DFT results

Formula & Symmetry & System & Method & Remark & Result \\
\hline
Ni$_2$Al$_3$ & P$\bar{3}$m1, no. 164 & Co$_{\mathrm{Ni}}$ defect & r2SCAN & - & Co Bader charge -3.29 e; local magnetic moment on Co 0 μ_B; relaxation volume -0.4 Å³; shortest cobalt-aluminum distance 2.39 Å; shortest cobalt-nickel distance 2.72 Å \\
clean Co(0001) & - & surface Co atom (bonded to 9 Co, and to N of the adsorbate; 0.2 Å above the adsorbate-free surface's top heavy atom; one of 2 alike) beside the adsorbed product of the step SiH3(NiPr2) → SiH3* + NiPr2*, surface concentration Γ = 1.19 nm⁻² & r2SCAN on r2SCAN+rVV10 geometries & the product may have lower forms & net Bader charge of the cobalt atom in the ground state 0.20 e; QTAIM charge of Co in the presence of the core hole, including the hole's charge 0.07 e; spin magnetic moment localised on the cobalt site in the ground state (GS) 1.88 μ_B; Co local spin moment in the core-ionized state 0.55 μ_B \\
rhenium & P6$_3$/mmc, no. 194 & Co substituting for Re at the I2 intrinsic stacking fault on (0001) & r2SCAN & - & Bader charge on Co at the site closest to the fault plane -0.07 e; d$_{NN}$(Co), site closest to fault plane 2.682 Å; net atomic charge of Co from Bader analysis, far from the fault -0.11 e; Co nearest-neighbour distance far from the fault plane 2.684 Å; relaxation volume far from the fault -4.2 Å³ \\
ScAl & Pm-3m & Co migration by the vacancy mechanism, on Al's site, paired with a vacancy of Al & r2SCAN & - & Bader atomic charge of cobalt in the transition-state configuration -1.56 e; m_Co at the TS 1.64 μ_B; relaxation volume ΔV$_{rel}$ at the transition state 2.9 Å³; closest Co-Sc contact in the saddle-point configuration 2.77 Å; closest Co-Al contact in the saddle-point configuration 3.14 Å \\
Ag & Fm-3m & Co migration by the vacancy mechanism, on Ag's site, paired with a vacancy of Ag & r2SCAN & - & net atomic charge of Co from Bader analysis, lowest-energy state 0.31 e; μ(Co) in the lowest-energy state 2.01 μ_B; defect relaxation volume in the ground state -10.0 Å³; d$_{min}$(Co-Ag) in the lowest-energy configuration 2.85 Å \\
Ge(100)-p(2×2) (clean, buckled dimers) & - & Co atom (bonded to 7 C, and to Ge of the surface) of intact adsorbed CoCp(CO)2, surface concentration Γ = 0.78 nm⁻² & r2SCAN on r2SCAN+rVV10 geometries & - & net Bader charge of the cobalt atom in the ground state 0.54 e \\
niobium disilicide & P6$_2$22, no. 180 & Co diffusion via vacancies, on the Si sublattice, in a pair with one Si vacancy & r2SCAN & - & net atomic charge of Co from Bader analysis, lowest-energy state -0.11 e; μ(Co) in the lowest-energy state 1.48 μ_B; defect relaxation volume in the ground state -2.2 Å³; d$_{min}$(Co-Si) in the lowest-energy configuration 2.49 Å; d$_{min}$(Co-Nb) in the lowest-energy configuration 2.53 Å \\
Ru(0001), with a quarter layer of O in hcp hollows (2×2) & - & Co atom (in C12H9Co2O6; bonded to 5 C) of reacted dicobalt hexacarbonyl tert-butylacetylene (split into C12H9Co2O6 (on O and Ru) and H (on Ru)), coverage 0.57 per nm² & r2SCAN on r2SCAN+rVV10 geometries & other products may be lower & net Bader charge of the cobalt atom in the ground state 0.59 e; QTAIM charge of Co in the presence of the core hole, including the hole's charge 0.44 e; core-hole-induced increase in the adsorbate's Bader electron count (overestimates CT) 0.92 \\
TaN & P-62m & Co migration by the interstitial mechanism & r2SCAN & - & net atomic charge of Co from Bader analysis, lowest-energy state -0.49 e; μ(Co) in the lowest-energy state 0 μ_B; defect relaxation volume in the ground state 12.7 Å³; d$_{min}$(Co-N) in the lowest-energy configuration 1.91 Å; d$_{min}$(Co-Ta) in the lowest-energy configuration 2.12 Å \\
isolated Co atom dissolved in bond-switching-generated amorphous SiO$_2$ of standard density & - & defect charge -1, energetically preferred site of each cell, arithmetic mean over cells & r2SCAN & the glass is a bond-switching model & q$_{Bader}$(Co) 0.32 e; net magnetic moment (spin) 2 μ_B \\
an extra Co atom in organosilicate glass (SiCOH) with CH2 as a quarter of its bridges & - & charge +1, mean over cells' lowest sites & r2SCAN & the glass is a bond-switching model & q$_{Bader}$(Co) 0.80 e; net magnetic moment (spin) 2 μ_B \\
Mo3Si & Pm-3n & Co migration by the interstitial mechanism & r2SCAN & - & Bader atomic charge of cobalt in the transition-state configuration -1.06 e; m_Co at the TS 0 μ_B; relaxation volume ΔV$_{rel}$ at the transition state 17.4 Å³; closest Co-Si contact in the saddle-point configuration 2.01 Å; closest Co-Mo contact in the saddle-point configuration 2.09 Å \\
single interstitial Co atom in a-Zr$_2$Al$_2$O$_7$ & - & in charge state +2, mean value across supercells & r2SCAN & a learned potential made the glass & Bader charge of Co at the migration saddle point 1.23 e; N↑ − N↓ at the saddle point of migration 3 μ_B; shortest interatomic distance to Co at the migration transition state 1.89 Å; glass strain energy at the top of the migration barrier 3.27 eV \\